DFT results

Within DFT-PBEsol, ZrTaGe2Si2 [C2] is found to have a mean Zr-site bond distance (CN = 14) of 2.947 angstrom. Pb$_2$SbNbO$_6$ [No. 38] (-1.2% biaxial strain in the (001) plane) was studied in PW91, where its E$_{strain}$ equals 2.409 meV/atom and its ⟨σ$_∥$⟩ (tension positive) equals -1.832 GPa. Within PBE+D3(BJ), ordered Ga$_{0.5}$Al$_{0.5}$Sb [No. 160] (at 0.5 GPa) is found to have a calculated energy gap of 0.37 eV. 1T-TiSe2 [P-3m1] was studied in DFT (LDA), where its electronic DOS in a window of about ±0.2 eV centered on the Fermi energy equals 0.329 states/eV per atom and its mean magnitude of the group velocity on the Fermi surface equals 4.258 10⁵ m/s. Within MACE-MPA-0+D3(BJ) (machine-learned potential), TiMgO$_3$ [No. 12] (+4.5% biaxial strain in the (001) plane) is found to have an E$_{strain}$ of 30.16 meV/atom and a ⟨σ$_∥$⟩ (tension positive) of 8.184 GPa. delafossite CuScO$_2$ [No. 166] (+1.2% uniaxial strain along [0001]) was studied in DFT-PBE, where its E$_{strain}$ equals 1.595 meV/atom. Within revTPSS, Bi$_3$Mn$_4$As [No. 187] is found to have a N(E$_F$) of 0.454 states/eV per atom, a spin polarisation of the electronic states near the Fermi level of 19.57 % and a largest atomic spin magnetic moment of 3.553 μ_B. Within DFT-PBEsol, Fe$_3$VN [No. 123] (remark: doubtful) is found to have an average volume per atom of 10.3 A^3/atom.